At the PET-OMat-S (machine-learned potential) level, CHf₂Si [P6₃/mmc] shows a volume per atom of 15.6 Å^3/atom.
According to r²SCAN+D3(BJ), ordered ZrI₀.₅Cl₀.₅Br₂ [Amm2] has a volume per atom of 32.2 Å^3/atom.
According to PBEsol, Mg4Cu3Ge [C2/m] has a volume per atom of 15.9 Å^3/atom.
According to rVV10, Mo₃ReS₁₀W [Cm] has a volume per atom of 18.5 Å^3/atom.
At the BEEF-vdW level, InMgSc₂ [C2/m] shows a volume per atom of 22.7 Å^3/atom.
At the PBEsol level, Cu₂Ta₃ [Fmmm] (remark: doubtful: it relaxed to a cell whose proportions differ from the given one's by over 8%) shows a volume per atom of 15.3 Å^3/atom.
At the r²SCAN+SOC level, GeNbTa [Pnma] shows a volume per atom of 17.0 Å^3/atom.
At the PET-OMAD-S (machine-learned potential) level, AlB₂ (aluminium diboride) [P6/mmm] shows a volume per atom of 8.5 Å^3/atom.
At the r2SCAN level, Al₃Co₄Fe [P4/mmm] shows a volume per atom of 11.4 Å^3/atom.
At the PET-OMAD-S (machine-learned potential) level, In4PAsBi2 [Amm2] shows a volume per atom of 31.9 Å^3/atom.
At the r2SCAN level, IrMgSc₂ [P4/mmm] shows a volume per atom of 20.4 Å^3/atom.
According to r2SCAN, Fe₄Pd₅ [I4/mmm] has a volume per atom of 13.9 Å^3/atom.
At the r2SCAN level, Ag₂Cr₂MnS₆ [C2/m] shows a volume per atom of 20.5 Å^3/atom.
At the r2SCAN level, ordered In₀.₅GaAl₀.₅Se₃ [C2/c] (remark: doubtful: a label or description may not fit the structure that was computed) shows a volume per atom of 24.0 Å^3/atom.
According to r2SCAN, CoGaSn [Ima2] has a volume per atom of 16.0 Å^3/atom.
According to PBEsol, PbSrTe₂ [P-31m] has a volume per atom of 35.3 Å^3/atom.
At the r2SCAN level, CdHg₂PbS₆Zn₂ [P1] shows a volume per atom of 22.0 Å^3/atom.
According to PET-OMAD-S (machine-learned potential), Ba₆S₄Se [C2/m] has a volume per atom of 35.1 Å^3/atom.
According to SevenNet-l3i5 (machine-learned potential), ordered Ga₀.₈Al₀.₂As₀.₈Sb₀.₂ [R3m] has a volume per atom of 24.9 Å^3/atom.
According to SG4, BeZnCd2SeTe3 [Cm] has a volume per atom of 27.8 Å^3/atom.
At the r²SCAN+rVV10 level, KIrF₆ (potassium hexafluoroiridate(V)) [R-3m] shows a volume per atom of 14.4 Å^3/atom.
According to PET-MAD-S 1.6 (machine-learned potential), BaCl₂H [P2/m] has a volume per atom of 25.0 Å^3/atom.
According to rMS-RPBEl, AuTa [P4/mmm] has a volume per atom of 17.1 Å^3/atom.
According to PBEsol, AuCuRb₂Te₂ [C2/m] has a volume per atom of 37.9 Å^3/atom.